Crystal; Symmetry; Theory; Bulk modulus K at the HSE06 level [GPa]; G_HSE06 [GPa]; Modulus of elasticity (HSE06) [GPa]
Mg₆YbDy; P4/mmm, tetragonal; HSE06 hybrid DFT; 36; 24; 59